Calculated properties

[RPBE] Ag diffusion within the Σ5 symmetric tilt grain boundary with (210) boundary plane and [001] tilt axis in fcc Cu (remark: the same calculation in r2SCAN missed its lab check): segregation energy, E_seg, with respect to the most stable bulk site in Cu (negative for attraction) = -0.49 eV